First-principles data

Ti2SnN in R-3m | mBEEF | energy of formation -1.08 eV/atom
PtRh in R-3m | HSE06 | energy of formation -0.02 eV/atom
CNbSiTi in Pmm2 | vdW-DF2 | energy of formation -0.22 eV/atom
Al2In3Zr3 in P-62m | r²SCAN | energy of formation -0.40 eV/atom
AlAuNb in P63/mmc | OFR2 | energy of formation -0.31 eV/atom
IrCuZn4Si2 in P-6m2 | r²SCAN | energy of formation -0.14 eV/atom
VRu2Si in P4/mmm | rev-vdW-DF2 (remark: doubtful: it includes the strain energy of another functional's geometry) | energy of formation -0.44 eV/atom
GeO4Zn2 in I-42m | HSE06 (remark: doubtful: it includes the strain energy of another functional's geometry) | energy of formation -1.65 eV/atom